Computed values

Within GGA-PBEsol, Sc2InAlO6 in P-6m2 (at the lattice parameters of Sc2GaAlO6) is found to have a CBM effective mass of 0.63 m_e.